the gas-phase Br-loss channel [ReBr2]⁺ → [ReBr]⁺ + Br was studied in ωB97M-V//ωB97X-D3(BJ) (remark: not checked against measurements), where its ΔE of dissociation at 0 K equals 2.92 eV. Within HSE06 on r2SCAN geometries, an O atom (bonded to 2 In and 1 Ga at 1.89 to 2.11 Å) in amorphous InGaZnO4 of low density (5.53 g/cm³) (defect-free, quenched sample 2) (remark: such values missed their lab check; a learned potential made the glass) is found to have a C_Q(¹⁷O) of 4.92 MHz. Gd,Sc-codoped t-HfO2 (P42/nmc) with 6.25% Gd and 6.25% Sc on the cation sublattice and 3.12% of O sites vacant for charge compensation (cell and ions relaxed to zero stress, single Hf28Gd2Sc2O62 SQS cell) was studied in r2SCAN (remark: not checked against measurements; the tetragonal cell is distorted, and is tetragonal only on average; 4f levels left out), where its computed E_gap (counting any defect levels) equals 4.7 eV. gaseous AlCl(OtBu) (name: (tert-butoxo)chloroaluminium) was studied in r2SCAN-D4//ωB97X-D3(BJ) (remark: not checked against measurements), where its vertical ionization potential equals 8.40 eV, its AIE (cation rearranges) equals 7.00 eV, its EA_vert equals 1.21 eV, its EA_adiab equals 1.72 eV and its negative-ion vertical detachment energy equals 2.25 eV. Within RPBE ΔSCF on r2SCAN+rVV10 geometries, a Sn atom (bonded to 4 Mo of the surface) of reacted SnCl4 (split into Sn (on Mo) and 4 × Cl (on Mo)) on pristine molybdenum (110) substrate (adsorbed at an areal density of 0.89/nm²) (remark: not checked against measurements; other products may be lower) is found to have a ΔEB(Sn 3d5/2) relative to Sn bound to 4 Cl in SnCl4(g), with the adsorbate-free work function φ added to the Fermi-referenced EB of -6.06 eV. the Ag + Sb system (two neutral atoms in free space) (most stable electronic state found within the spin-unrestricted approach) was studied in scalar-relativistic r2SCAN, where its expectation value of S² at a separation of 1.4 Å equals 2.01, its expectation value of S² at a separation of 1.5 Å equals 2.01, its expectation value of S² at a separation of 1.6 Å equals 2.01, its expectation value of S² at a separation of 1.8 Å equals 2.01, its expectation value of S² at a separation of 2 Å equals 2.01 and its expectation value of S² at a separation of 2.2 Å equals 2.01. One Ar atom in fluorinated silicate glass (SiOF) containing 7 at.% F (Si36F8O68 cell) (bottleneck geometry for a single cell: centre to nearest atom of the empty glass 2.44 Å, ring composition 8 Si and 8 O, shortest guest–glass separation Ar···O 2.76 Å) was studied in rev-vdW-DF2 on r2SCAN+rVV10 geometries (remark: not checked against measurements; the glass is a bond-switching model), where its permeation barrier (highest point on the lowest-barrier path through the glass, relative to the free gas) equals 0.54 eV and its activation energy for diffusion, from the most stable site to the top of the easiest path through the glass equals 0.79 eV. gaseous GeF3 (name: trifluorogermyl radical) was studied in ωB97M-V//ωB97X-D3(BJ), where its Ge 4s contribution to the orbital occupied by the extra electron at the optimized anion geometry equals 40 %, its F 2p contribution to the orbital occupied by the extra electron at the optimized anion geometry equals 34 %, its Ge 4p contribution to the orbital occupied by the extra electron at the optimized anion geometry equals 21 %, its weight of the relaxed anion's excess-electron orbital outside the span of the occupied free-atom shells equals 4 % and its root-mean-square (RMS) radius of the orbital occupied by the extra electron in the geometry-optimized anion equals 1.7 Å. Within r2SCAN, an In atom (bonded to 5 O and 1 H; to 5 O without the defect; 2.03 Å from the defect) at interstitial H (charge -1; as H on metal; nearest metals In at 1.9 Å, In at 2.0 Å, In at 2.8 Å, In at 3.1 Å and In at 3.4 Å) in amorphous multicomponent oxide with In, Ga and Zn cations in a mole ratio of 2:2:1 (remark: such values missed their lab check, which had only other elements; a learned potential made the glass; usually not the lowest form at this charge) is found to have a ¹¹⁵In nuclear quadrupole coupling constant (C_Q) of -162 MHz and an EFG asymmetry parameter η of 0.46. the reaction C2F5Cl(g) + e⁻ → CF2Cl⁻(g) + CF3(g) (parent molecule: chloropentafluoroethane) was studied in PBE0-D3(BJ)//ωB97X-D3(BJ) (remark: not checked against measurements), where its Eth (thermochemical, 0 K) equals 1.90 eV. Within r2SCAN with semicore states, an O atom (bonded to 4 In at 2.15 to 2.20 Å) in amorphous multicomponent oxide with In, Ga and Zn cations in a mole ratio of 10:1:1 (pristine, quenched model 4) (remark: such values missed their lab check; a learned potential made the glass) is found to have a C_Q(¹⁷O) of 1.48 MHz. Within RPBE ΔSCF on r2SCAN+rVV10 geometries, a surface Al atom (bonded to 7 Al, and to O of the adsorbate; 0.3 Å above the adsorbate-free surface's top heavy atom) beside intact adsorbed acetylacetone (enol) on bare Al(111) (coverage 0.91 per nm²) (remark: its lab check passed, but had no case like this) is found to have an Al 2p3/2 core-level binding energy relative to EF (calibrated against one experimental peak) of 73.14 eV and a XPS chemical shift of Al 2p3/2 from the substrate component of 0.49 eV.